{"formula": "BaYMgNbO6", "sg": "P1", "xc": "DFT-r2SCAN", "distance to the next valence band [eV]": 0.10}
{"formula": "RbK3Tl4Cl8", "sg": "R-3m", "xc": "r²SCAN+rVV10", "distance to the next valence band [eV]": 0.21}
{"formula": "rhombohedral ordered Na₀.₆₂₅Li₀.₃₇₅Cl", "sg": "R3̄m, #166", "xc": "DFT-r2SCAN", "distance to the next valence band [eV]": 0.00}
{"formula": "PbSb2O6-type CaSb2O6", "sg": "P-31m", "xc": "DFT-r2SCAN", "distance to the next valence band [eV]": 0.13}